[binary-encounter-Bethe (BEB) theory on Hartree-Fock orbitals with an ωB97M-V threshold] gaseous MoF3, name: molybdenum trifluoride (remark: not checked against measurements): kiz (Maxwellian, Te = 2 eV) = 8.7e-17 m³/s, kiz (Maxwellian, Te = 3 eV) = 7.3e-16 m³/s, kiz (Maxwellian, Te = 5 eV) = 5.3e-15 m³/s
[transition-state theory on RPBE with PBEsol's prefactor] fluorine adatom on ruthenium (10-10) (remark: the same calculation in r2SCAN+rVV10 missed its lab check on barriers; the slab's magnetism may be an artefact): hopping rate per path in the second easiest direction at 25 °C = 560 s⁻¹, hopping rate per path in the second easiest direction at 100 °C = 61000 s⁻¹, hopping rate per path in the second easiest direction at 250 °C = 1.3e+07 s⁻¹, hopping rate per path in the second easiest direction at 400 °C = 2.5e+08 s⁻¹
[HISS] zinc-blende GaAs (F-43m), Zn on Ga's site next to a vacancy of Ga, net spin 1 μB at charge -1 and 0 μB at charge -2 (remark: the same atoms are lower as another defect; the spin is unsure; the pair isn't bound at some charges; this method missed its lab check): (2-/-) charge transition level above the VBM = 0.69 eV, (2-/-) charge transition level below the CBM = 1.02 eV
[RPBE] a single Re adatom on bare NiSi(010), in the setting Pnma, whose b is the shortest axis (remark: the same calculation in r2SCAN+rVV10 missed its lab check on barriers; probably depends on the cell's size; the thin slab distorts; the surface is metastable, as it has a lower form): adatom migration barrier for hopping in the most favourable direction = 2.382 eV
[DFT (r2SCAN)] H at the Σ9 symmetric tilt GB in bcc W with boundary plane (114) and tilt axis [1-10], interstitial site, solute coverage 2.35 atoms/nm²: minimum H-W distance = 1.96 angstrom, hydrogen solute charge by Bader partitioning = -0.43 e, Δδn (normal expansion, relative to clean GB) = 0.03 angstrom
[harmonic transition-state theory on rev-vdW-DF2] reaction NbCp2* + H* → Nb(Cp)* + CpH* on Si-terminated NbSi2(10-12) (remark: this method missed its lab check on barriers; an adsorbate's ring lies on the surface, and has nearly left its metal; a lower path, on which other bonds change too, may exist; the barrier may be far too high, as the path may not begin at the reactant's lowest pose; the path's real top is probably higher; only an estimate, as no saddle converged): common logarithm of the rate constant of the forward reaction in s⁻¹ per site, at 200 °C and unit coverages = -2.8, common logarithm of the rate constant of the forward reaction in s⁻¹ per site, at 300 °C and unit coverages = 0.0, common logarithm of the rate constant of the forward reaction in s⁻¹ per site, at 400 °C and unit coverages = 2.0
[hybrid DFT (HSE06)] interstitial O in amorphous In-Ga oxide (In:Ga = 1:1), at a site where it rests at charge 0 as a peroxide ion, with O bonded to Ga at 1.90 Å, In at 2.18 Å, In at 2.53 Å, and O bonded to In at 2.13 Å, In at 2.43 Å, Fermi level at the conduction band minimum, against ½O2 (remark: a learned potential made the glass; not checked against measurements, and a related check on crystals missed; one site in one model): formation energy in charge state -2 = -1.13 eV
[DFT (PBEsol)] perovskite CaTiO3/CaHfO3 (110) superlattice, repeated bilayers of 1 and 1 cation planes, free of stress, P21/c symmetry, pseudocubic axes chosen so that a ≤ b (remark: the same calculation in r2SCAN+rVV10 missed its lab check): wavenumber of the soft transverse optical phonon polarised along a = 195 1/cm, soft-mode frequency along the b axis = 136 1/cm, wavenumber of the soft transverse optical phonon polarised along c = 160 1/cm, relative weight of the soft mode in the phonon part of the permittivity (E ∥ a) = 0.25, b-axis soft-mode contribution normalized to the b-axis ionic dielectric constant = 0.13, relative contribution of the soft mode to the lattice dielectric constant along c = 0.19